Simulation summary

* clean Ge-terminated Si(001)-(2×1), neutral As atom on Si's site, lateral cell area of 2.36 nm²: r2SCAN+rVV10 (remark: this method missed its lab check; may include the trapping of the dopant's carrier) energy change on moving the atom from the ninth to the second layer -0.48 eV, segregation energy from layer 9 to layer 3 (between dimer rows), negative if favorable -0.14 eV, energy change on moving the atom from the ninth to the third layer, beneath a dimer row -0.31 eV, segregation energy to the 4th atomic layer from the 9th, between the dimer rows (negative = energetically favored) -0.17 eV, E<sub>seg</sub>, 9th → 4th layer, under a dimer row (negative if favorable) -0.36 eV, segregation energy from the ninth to the sixth atomic layer, negative if favourable -0.12 eV
* adsorbed Cl atom (Cl_ad) on free-standing monolayer 1T-ZrSe<sub>2</sub>: r2SCAN+rVV10 (remark: a shallow level, mostly set by the cell's size; depends on the cell's size; one charge is never the lowest in HSE06 (negative U); such values missed their lab check) acceptor level (0/1−) above E<sub>v</sub> 0.16 eV, acceptor level (0/1−) below E<sub>c</sub> 0.68 eV, (0/-1) transition level referenced to vacuum -5.83 eV
* methyl-terminated amorphous SiO<sub>2</sub> with residual OH (2.8 Si-CH<sub>3</sub> and 1.4 OH per nm²), a model of SiOCH, reaction O-H* + Ta(NtBu)(NMe2)3 → O-Ta(NHtBu)(NMe2)3* (Ta(NtBu)(NMe2)3 = (tert-butylimido)tris(dimethylamido)tantalum) at a full inhibitor layer of (dimethylamino)trimethylsilane (bound by SiMe3(NMe2) + H* → SiC3H9* + C2H7N; 0.7 per nm²), slab cell with a surface area of 1.45 nm²: r2SCAN+rVV10 (remark: not checked against measurements; one patch of a glass that a learned potential made; the slab may have a lower form) energy of the transition state with respect to the separated reactants 0.04 eV, energy barrier with respect to the adsorbed state 0.97 eV, transition-state energy difference between the inhibited and uninhibited surfaces (inhibited − uninhibited, each at its best site) 0.84 eV, energy change of reaction from isolated reactants to adsorbed products -1.46 eV
* Al (Fm-3m), substitutional-interstitial Mo-H pair (Mo on the Al site), cell with 108 lattice sites, defect–defect distance 1.77 Å, 3 bridging host atoms, H 3-fold coordinated to Al: r2SCAN closest H-Al contact 1.83 angstrom
* neutral Si–O bond hydrolysis in Si(OH)<sub>2</sub>F–OSi(OH)<sub>3</sub> (SiO<sub>2</sub> cluster model) in water, associative pathway in pure water, 3 extra explicit H2O: ωB97M-V/SMD//B3LYP-D4 (remark: this method missed its lab check) E<sub>elec</sub>(RC) rel. to isolated reactants -64.4 kJ/mol, electronic energy of the first transition state (Si-O bond formation) relative to the separated reactants -37.6 kJ/mol, electronic energy of adduct IM1 with respect to the separated reactants -42.7 kJ/mol, electronic energy of the second transition state (hydrogen transfer) with respect to the isolated reactants -17.0 kJ/mol, ΔE<sub>el</sub>(separated reactants → adduct IM2) -24.9 kJ/mol, ΔE<sub>el</sub> of the H-transfer transition state TS3 vs. separated reactants -15.5 kJ/mol
* Si<sub>0.5</sub>Ge<sub>0.5</sub>(001) 2×1 surface with spectator H adatoms away from the reaction site, its in-plane lattice fixed to that of Si (−2.0% strain), reaction Ge2H6(g) → GeH3* + GeH3* (dissociative adsorption) at the two atoms of one dimer (bare Ge and bare Ge), lateral cell area of 2.36 nm²: transition-state theory on r2SCAN+rVV10 (remark: this method missed its lab check on barriers; one random arrangement of the alloy) log10 k (s⁻¹) for barrier crossing from the adsorbed state, 800 °C 8.0, log10 k (s⁻¹) for barrier crossing from the adsorbed state, 1000 °C 8.6
* the third transition state in the aqueous cleavage of the Y-O bond of Y(OH)2(H2O)-OSi(OH)3 (a cluster model of a silicate of Y) by H3PO4, 3 further explicit waters, etchant at 1 mol/L, a path on which the metal first binds the new group; at this point: Y-O breaks: B3LYP-D4/C-PCM r(Y–O_leaving) 3.192 angstrom, imaginary frequency (absolute value) 59 cm-1
* an extra La atom in amorphous SiOCN with 11% H, charge +3, Fermi level at mid-gap, mean over cells' lowest sites: r2SCAN+rVV10 on r2SCAN geometries (remark: not checked against measurements; the glass is a bond-switching model) solution energy with bulk lanthanum as the reference state 0.35 eV, incorporation energy relative to an isolated La atom -3.86 eV
* F-substituted monolayer MoS<sub>2</sub> with 1.4 S atoms per nm² replaced, reaction S(surface) + HF(g) + 1/2 H2(g) → F(surface) + H2S(g), A = 1.40 nm² per surface cell: rev-vdW-DF2//r2SCAN+rVV10 (remark: not checked against measurements) mean energy change of the reaction on going from zero to this coverage 2.21 eV
* ReGa<sub>3</sub> intermetallic (P4<sub>2</sub>/mnm), DFT-r2SCAN optimised crystal structure: LAK areal ballistic conductance for transport normal to the (001) plane 0.250 ×10¹⁵ S/m², areal ballistic conductance for transport normal to the (100) plane 0.239 ×10¹⁵ S/m², areal ballistic conductance for transport normal to the (110) plane 0.217 ×10¹⁵ S/m², areal ballistic conductance for transport normal to the (101) plane 0.241 ×10¹⁵ S/m², areal ballistic conductance for transport normal to the (111) plane 0.238 ×10¹⁵ S/m²
* adlayer of RuCp on Ru(10-11), lateral cell area: 1.59 nm²: rev-vdW-DF2 (remark: not checked against measurements) integral formation energy per adsorbate at 0.6 nm⁻², Ru(s)/CH<sub>4</sub>(g)/H<sub>2</sub>(g) references 4.28 eV, integral formation energy per adsorbate at 1.3 nm⁻², Ru(s)/CH<sub>4</sub>(g)/H<sub>2</sub>(g) references 4.30 eV, integral formation energy per adsorbate at 1.9 nm⁻², Ru(s)/CH<sub>4</sub>(g)/H<sub>2</sub>(g) references 4.35 eV, integral formation energy per adsorbate at 2.5 nm⁻², Ru(s)/CH<sub>4</sub>(g)/H<sub>2</sub>(g) references 4.37 eV, integral formation energy per adsorbate at 3.2 nm⁻², Ru(s)/CH<sub>4</sub>(g)/H<sub>2</sub>(g) references 4.49 eV, integral formation energy per adsorbate at 3.8 nm⁻², Ru(s)/CH<sub>4</sub>(g)/H<sub>2</sub>(g) references 4.57 eV
* Cu (Fm-3m), freestanding 1.07-nm-thick (100)-oriented thin film, 6 atomic layers thick, top surface covered by an ordered fluorine overlayer at 7.8 atoms nm⁻²: RPBE on rescaled r2SCAN geometries (remark: not checked against measurements) [E(slab + n F) − E(slab) − (n/2) E(F<sub>2</sub>)]/n without ZPE -2.72 eV
* amorphous InGaZnO<sub>4</sub> bearing 6.9 OH groups per square nanometer, surface Ga atom (bonded to 5 O; 4.4 Å below the adsorbate-free surface's top heavy atom) beside reacted H2S (split into SH (on Zn) and H (on O)), at a coverage of 0.86/nm²: r2SCAN ΔSCF on r2SCAN+rVV10 geometries (remark: its lab check passed, but had no case like this; one small patch, and a learned potential made the glass; the surface is metastable, as it has a lower form; other products may be lower) Ga 2p3/2 CLS relative to the substrate component 0.12 eV, initial-state contribution to the Ga 2p3/2 core-level shift relative to the substrate peak -0.01 eV, relaxation contribution to the Ga 2p3/2 chemical shift with respect to the substrate peak 0.13 eV
* In-Ga-Zn oxide (amorphous, 3:1:1 metal atomic ratio), Ga atom (bonded to 4 O; 3.58 Å from the defect) at an O vacancy (charge +2; the missing O was bonded to 2 In and 2 Zn; nearest metals Zn at 2.2 Å, Zn at 2.7 Å, In at 2.9 Å, Ga at 3.1 Å and Ga at 3.1 Å): HSE06 on r2SCAN geometries (remark: such values missed their lab check; a learned potential made the glass) ⁷¹Ga quadrupolar coupling constant C_Q 8.6 MHz
* gas-phase reaction Cu(hfac)(CO) → Cu(hfac) + CO, hfac: hexafluoroacetylacetonato: a collision-limit estimate on CCSD(T)//PBE0-D3(BJ) (remark: not checked against measurements) upper limit of log10 k∞ (k∞ in s⁻¹) at 200 °C 0.9, upper limit of log10 k∞ (k∞ in s⁻¹) at 300 °C 3.8, upper limit of log10 k∞ (k∞ in s⁻¹) at 400 °C 5.9
* gas-phase reaction SiH2Cl2 + NH3 → SiH2Cl(NH2) + HCl: r2SCAN-D4//PBE0-D3(BJ) reaction enthalpy ΔH<sub>r</sub> at T = 298 K 28.9 kJ/mol
* gaseous PtO, name: platinum monoxide: binary-encounter-Bethe (BEB) theory on Hartree-Fock orbitals with an ωB97M-V threshold (remark: not checked against measurements; Hartree-Fock's electronic state may differ from DFT's) total electron impact ionisation cross-section at 10 eV 0.0303 Å², total electron impact ionisation cross-section at 12 eV 0.349 Å², total electron impact ionisation cross-section at 15 eV 1.39 Å², total electron impact ionisation cross-section at 20 eV 2.96 Å², total electron impact ionisation cross-section at 30 eV 5.11 Å², total electron impact ionisation cross-section at 50 eV 6.88 Å²
* rearranged a-Si<sub>3</sub>N<sub>4</sub> slab with NH<sub>2</sub> and NH species, one impact of a neutral 15 eV Ar atom, incident along the normal, aimed at a point 0.1 Å from the middle of the widest gap between the top atoms, on a line that passes 1.87 Å from H 2.1 Å below the top and 0.54 Å from N 3.1 Å below the top, slab at 0 K, depths below the host's highest atom, negative above it: r2SCAN molecular dynamics (remark: one trajectory, not a mean; a learned potential made the glass) distance of the incident particle from the nearest target atom 63.9 fs into the simulation 2.40 angstrom, distance of the incident particle from the nearest target atom 91.5 fs into the simulation 2.44 angstrom, distance of the incident particle from the nearest target atom 172.5 fs into the simulation 2.30 angstrom, distance of the incident particle from the nearest target atom 222 fs into the simulation 3.01 angstrom, distance of the incident particle from the nearest target atom 272.6 fs into the simulation 2.70 angstrom, distance of the incident particle from the nearest target atom 337.5 fs into the simulation 3.28 angstrom
* freestanding (011)-oriented monoclinic HfO<sub>2</sub> (P21/c) thin film with a thickness of 8 cation layers, ε<sub>∥</sub> = +1.5% (biaxial), no surface passivation: r2SCAN+rVV10 (remark: not checked against measurements) d_1,2 (cation layers numbered from the surface, mean of both surfaces) 1.197 angstrom, d_2,3 (cation layers numbered from the surface, mean of both surfaces) 2.289 angstrom, d_3,4 (cation layers numbered from the surface, mean of both surfaces) 1.431 angstrom, d_4,5 (cation layers numbered from the surface, mean of both surfaces) 2.179 angstrom
* non-crystalline In-Ga oxide of metal composition In:Ga = 2:1, In atom (bonded to 6 O; 2.38 Å from the defect) at interstitial H (charge -1; as a hydroxyl; nearest metals In at 2.4 Å, In at 2.6 Å, In at 2.7 Å, In at 2.8 Å and Ga at 3.1 Å): r2SCAN (remark: not checked against measurements; a learned potential made the glass; metals trap two of the electrons, and in HSE06 such forms are almost never as stable as charge +1; without the cell's charged background, about 0.2 eV higher per unit of positive charge; with the core hole its sign may differ) ΔE<sub>B</sub>(In 1s, initial state) with respect to the pristine-film In average 0.63 eV, In 1s binding energy shift without final-state effects, relative to the same atom in the absence of the defect 0.48 eV
* gaseous CoCl3, name: cobalt trichloride: binary-encounter-Bethe (BEB) theory on Hartree-Fock orbitals with an ωB97M-V threshold (remark: not checked against measurements; Hartree-Fock's electronic state may differ from DFT's) total electron impact ionisation cross-section at 100 eV 10.9 Å², total electron impact ionisation cross-section at 200 eV 8.78 Å², total electron impact ionisation cross-section at 500 eV 5.27 Å², total electron impact ionisation cross-section at 1000 eV 3.24 Å²
* Pt_Ir in Ir(111) (site depth 4.4 Å): rev-vdW-DF2 (remark: this method missed its lab check on pure metals) Pt_Ir defect formation energy with chemical potentials from solid Pt and solid Ir 0.21 eV
* HfSiO<sub>4</sub> (I4<sub>1</sub>/amd), missing hafnium atom, charge +2, spin 1, about C2 symmetry, nucleus: Si with 4 O at 1.62 to 1.63 Å, 3.38 Å from the atom with the most spin: PBEsol on HSE06 geometries (remark: the state is in doubt) atomic spin population (Voronoi partitioning) 0.000 electrons
* formation of the ion–neutral complex ClNO⁺ from ClNO<sub>2</sub> by electron impact in the gas phase (other products: O + 2e⁻): ωB97M-V//ωB97X-D3(BJ) (remark: not checked against measurements) thermodynamic threshold (T = 0 K) 13.55 eV
* homogeneous gas reaction in which IrCl(CO)<sub>3</sub> oxidatively adds NH<sub>3</sub> to afford IrH(NH<sub>2</sub>)Cl(CO)<sub>3</sub>: transition-state theory with Eckart tunneling on ωB97M-V//ωB97X-D3(BJ) (remark: this method missed its lab check on rates; may be far slower at low pressure) log10 rate constant (cm3 molecule-1 s-1, 100 °C, high-P limit) -36.6, log10 rate constant (cm3 molecule-1 s-1, 200 °C, high-P limit) -31.8, log10 rate constant (cm3 molecule-1 s-1, 300 °C, high-P limit) -28.6, log10 rate constant (cm3 molecule-1 s-1, 400 °C, high-P limit) -26.3
* In-Ga-Zn oxide (amorphous, 1:3:2 metal atomic ratio), O atom (neighbours Ga at 1.84 Å (which has 4 O), Zn at 1.90 Å (3 O), Zn at 2.13 Å (4 O), In at 2.37 Å (6 O); 3.01 Å from the defect) at an O vacancy (charge +2; the missing O was bonded to 1 In, 1 Ga and 1 Zn; nearest metals Zn at 2.4 Å, In at 2.9 Å, Ga at 3.2 Å, Ga at 3.3 Å and Ga at 3.4 Å): r2SCAN (remark: such values missed their lab check; a learned potential made the glass) ¹⁷O quadrupolar coupling constant C_Q -3.88 MHz, quadrupolar asymmetry parameter η<sub>Q</sub> 0.69
* the gas-phase dissociation SiEt(OMe)⁻ → SiEt⁻ + OCH3: ωB97M-V//ωB97X-D3(BJ) (remark: not checked against measurements) ΔE<sub>diss</sub>(0 K) 4.03 eV
* C15 ScNi<sub>2</sub>: r2SCAN + Boltzmann transport with electron-phonon scattering (remark: this method missed its lab check on Hall coefficients for a constant mean free path) ordinary R<sub>H</sub> at 295 K (low-field limit, negative if electron-like) 2.59 ×10⁻¹⁰ m³/C, lattice-scattering-limited Hall mobility at 295 K 9.7 cm2/V·s
* a-In<sub>2</sub>O<sub>3</sub>, O atom (bonded to 4 In; 3.66 Å from the defect) at interstitial H (charge -1; as a hydroxyl; nearest metals In at 2.9 Å, In at 2.9 Å, In at 2.9 Å, In at 3.0 Å and In at 3.0 Å): LAK on r2SCAN geometries (remark: such values missed their lab check; a learned potential made the glass; it may ionize in a larger cell; metals trap two of the electrons, and in HSE06 such forms are almost never as stable as charge +1; includes a lasting rearrangement of the glass) ¹⁷O quadrupolar coupling constant C_Q -3.15 MHz
* amorphous In-Zn oxide (In:Zn = 5:1), O atom (neighbours Zn at 1.98 Å (which has 5 O), Zn at 2.07 Å (4 O), Zn at 2.09 Å (5 O), In at 2.20 Å (5 O); 2.34 Å from the defect) with the most spin in its sphere at an O vacancy holding two H (charge +1; as two H on metals; the missing O was bonded to 3 In; nearest metals In at 2.1 Å, In at 2.1 Å, In at 2.2 Å, Zn at 3.3 Å and Zn at 3.4 Å): r2SCAN (remark: a learned potential made the glass; the structure isn't a minimum in HSE06; this form is never the stable one in HSE06) isotropic ¹⁷O hyperfine constant a<sub>iso</sub> -49.0 MHz, smallest-magnitude principal value of the ¹⁷O hyperfine tensor -9.0 MHz, ¹⁷O hyperfine principal value (intermediate in magnitude) -10.0 MHz, ¹⁷O hyperfine coupling A<sub>zz</sub> (largest-magnitude principal value) -129 MHz
* amorphous Si<sub>2</sub>N<sub>2</sub>O surface bearing 1.7 NH<sub>2</sub> groups, 3.4 OH groups and 3.4 NH groups per square nanometer, etch step (*N)(*O)2Si(NH2) + HF(g) + H2O(g) → (*N)(*O)2SiF + H2O(g) + NH3(g) (HF replacing NH2, with H2O as the proton's relay), Si center, neighbors before reaction O (1.63 Å), O (1.64 Å), N (1.71 Å) and N (1.72 Å), scission of the 1.71 Å bond, 1.18 nm² cell: r2SCAN+rVV10 (remark: its edge-sharing tetrahedra may be unusually reactive; one patch of a glass that a learned potential made; one site of one small amorphous model; the surface is metastable, as it has a lower form) d(Si–F) of the new bond in the product 1.59 angstrom
* gas-phase reaction AlH2(vinyl) → AlH3 + C2H2: ωB97M-V//PBE0-D3(BJ) (remark: not checked against measurements) reaction enthalpy ΔH<sub>r</sub> at T = 298 K 185.1 kJ/mol, Gibbs free energy of reaction at 298 K and 1 bar 149 kJ/mol, Gibbs free energy of reaction at 500 K and 1 bar 125 kJ/mol, Gibbs free energy of reaction at 700 K and 1 bar 100 kJ/mol